Calculated properties

- GeBi2Te4, S substituting for Te (next to 3 Bi) in a sheet, 1 in 16: r2SCAN (remark: doubtful) electron affinity (EA) 4.40 eV
- trigonal Cd2 Mg1 O3 in P3m1, (112̄0) facet, film thickness 5.2 Å: HSE06 electron affinity (EA) 3.89 eV
- germanane (GeH) in P3̄m1, two-dimensional crystal, 3 layers thick: PBE0@PBE electron affinity (EA) 3.00 eV
- trigonal Al1 In1 Sb2 in P3m1, (112̄0) facet, film thickness 6.7 Å: HSE06@PBE electron affinity (EA) 4.26 eV